DFT results

Task: estimate the r²SCAN result for Mn$_2$Li$_2$GeO$_5$ (Imm2, orthorhombic).
Answer: magnetic moment 0.0 μ_B/atom